Calculated properties

compound, symmetry, case, functional, remark, mh* (harmonic average over directions) [m0]
glaserite-type K3NaCr2O8, -, "ε_[0001] = +2%, uniaxial", LDA, doubtful, 3.934
rhombohedral Mg4CdS5, No. 160, -, GGA-PBE, -, 0.638
rock-salt RbF, -, -, GGA-PBEsol, doubtful, 3.189
trigonal GeSiO4, No. 150, under 3 GPa, SCAN, -, 2.036
orthorhombic YInGaN3, No. 44, -, GGA-PBEsol, doubtful, 0.704
trigonal Ga4TeSeS2, No. 156, -, rVV10, doubtful: the gap is so narrow that the bands may be inverted, 0.261
cubic Na3OI, No. 221, -, mBJ, -, 2.598
orthorhombic Cs2Ca2Cl5Br, No. 65, -, LDA (VWN), doubtful, 1.629